Calculated properties

According to PET-MAD-S 1.6 (machine-learned potential), Ti5C2N3 (space group R-3m) has a lowest optical phonon at the zone centre (negative if imaginary) of 137.1 cm⁻¹.

According to PBEsol, tetra-auricupride (AuCu) has a lowest optical phonon at the zone centre (negative if imaginary) of 152.2 cm⁻¹.

At the MACE-MPA-0 (machine-learned potential) level, In5P3As2 (space group I-4m2) shows a lowest optical phonon at the zone centre (negative if imaginary) of 47.71 cm⁻¹.

At the PBEsol level, HgZn3S2Se2 (space group Pmm2) shows a lowest optical phonon at the zone centre (negative if imaginary) of 28.65 cm⁻¹.

According to PBE+D3(BJ), InGaSSe (space group P-6m2) (-0.75% biaxial strain in the (0001) plane) has a lowest optical phonon at the zone centre (negative if imaginary) of 19.26 cm⁻¹.

At the PBE level, titanium nitride (+1.5% biaxial strain in the (110) plane) shows a lowest optical phonon at the zone centre (negative if imaginary) of 460.7 cm⁻¹.

At the PBEsol level, MgZnO2 (space group P3m1) (at 3 GPa) shows a lowest optical phonon at the zone centre (negative if imaginary) of 130.5 cm⁻¹ and a mean electronic relative permittivity of 3.771.

At the PET-OMat-S (machine-learned potential) level, tetragonal WO3 (space group P4/ncc) (at 2 GPa) shows a lowest optical phonon at the zone centre (negative if imaginary) of -26.07 cm⁻¹.